reaction CH2NH* → CHNH* + H* on Si-terminated ZrSi2(021) (axes c < a < b) by rev-vdW-DF2 (remark: this method missed its lab check) → activation energy from the adsorbed reactant 0.90 eV, energy of the activated complex relative to the reactant in the gas phase -1.05 eV
Si2N2O [Cmc21], F on O's site next to O on N's site, charge 0 by r2SCAN (remark: such values missed their lab check; the frozen core may make Si's shifts 10 to 20% too large) → Si 2p binding energy shift relative to defect-free bulk in the initial-state approximation (single atom 0.6 Å from the defect centre) 0.25 eV, Si 2p binding energy shift relative to defect-free bulk in the initial-state approximation (single atom 2.2 Å from the defect centre) -0.01 eV, Si 2p binding energy shift relative to defect-free bulk in the initial-state approximation (single atom 3.1 Å from the defect centre) 0.29 eV, Si 2p binding energy shift relative to defect-free bulk in the initial-state approximation (single atom 3.7 Å from the defect centre) 0.31 eV
wurtzite GaN [P63mc], N on Ga's site, net spin 0 μB at charge 0 and 1 μB at charge -1, in a metastable form at charge 0 by r2SCAN (remark: such values missed their lab check) → reorganization energy in charge state 0, from the optimized geometry of charge state -1 0.71 eV, dimensionless Huang–Rhys coupling constant S for the defect relaxing in charge state 0 from its charge -1 geometry 19, effective phonon energy ħΩ in charge state 0, along the 0/-1 configuration coordinate 32 meV, reorganization energy in charge state -1, from the optimized geometry of charge state 0 0.52 eV, dimensionless Huang–Rhys coupling constant S for the defect relaxing in charge state -1 from its charge 0 geometry 18, effective phonon energy ħΩ in charge state -1, along the 0/-1 configuration coordinate 23 meV
α-aluminium oxide, P_O, defect charge +5, off-center P resembling an interstitial next to a vacancy, scattering by free carriers excluded, 1e20 defects per cm³, mean over crystal directions by PBEsol (partly with r2SCAN force constants) + T-matrix and Boltzmann transport (remark: the same calculation in r2SCAN missed its lab check on dopants that give free carriers; the defect's scattering is probably a little low) → relative reduction in κ_ph (300 K) 40 %, excess thermal resistivity at 300 K 18 m K/kW
bare (010) face of alpha-phase MoO₃, ligand transfer O* + NbCl5 → O-NbCl4* + Cl*, which hands Cl to a top Mo atom (originally bonded to 6 O), surface unit cell of 1.29 nm² by HSE06-D3(BJ)//r2SCAN+rVV10 (remark: not checked against measurements; no saddle was found; the slab may be too thin) → ΔE‡ relative to the adsorbed state 1.12 eV, highest overall barrier between any state and a later state on the energy profile 1.12 eV
gaseous BeI2, name: beryllium diiodide by ωB97M-V without VV10//ωB97X-D3(BJ) → μ 0.00 D
amorphous Si₃N₄ surface with 4.3 NH₂ nm⁻² and 4.3 NH nm⁻², reaction N-H* + Ru(tmm)(CO)3 → N-Ru(CO)3(tmm·H)* (Ru(tmm)(CO)3 = tricarbonyl(trimethylenemethane)ruthenium) at a full inhibitor layer of hexafluoroacetylacetone (enol) (bound by Hhfac + NH2* → C5HO2F6* + NH3; 1.7 per nm²), at a gas pressure of 10 Pa, in a 1.16 nm² simulation cell by transition-state theory on HSE06-D3(BJ)//r2SCAN+rVV10 (remark: not checked against measurements; from a constrained structure, not a true saddle; its edge-sharing tetrahedra may be unusually reactive; one patch of a glass that a learned potential made; the slab has a lower form; with estimated vibrations) → common logarithm of the forward reaction rate coefficient (per second, from the adsorbed state) at 250 °C -15.0
O in place of one Ta atom in the top plane of the Ta(110) surface, O relaxes off the site by rev-vdW-DF2 (remark: this method missed its lab check on pure metals; metastable, as the impurity lies lower away from the site) → incorporation energy of O in place of Ta (vs. gaseous H₂O less H₂ for O, crystalline Ta for the removed atom) -1.29 eV, segregation energy E_seg with respect to the same type of site at a depth of 4.6 Å (negative if this site is favoured) -1.70 eV